formula, space group, theory, E_form [eV per atom]
monoclinic SnCdO₂, "Cm, monoclinic", PBE+D3(BJ), -1.23
CuGaS2, Amm2, PBEsol, -0.53
tetragonal In₂AsBi, "P4̄m2, tetragonal", LDA, 0.05
cubic Ta₄CN₃, "Pm3̄m, cubic", PBE, -0.80